Calculated properties

We ran revPBE on CaHf₂Pb₂ (space group P4/nmm, #129) (constrained to the CaTi₂Pb₂ lattice) and found that its density of states within about 0.2 eV of the Fermi level is 0.835 states/eV per atom.
We ran r2SCAN+D3(BJ) on Ru3Pd2Ge2Si3 (space group Cmmm) (at 1.5 GPa) and found that its density of states within about 0.2 eV of the Fermi level is 0.273 states/eV per atom.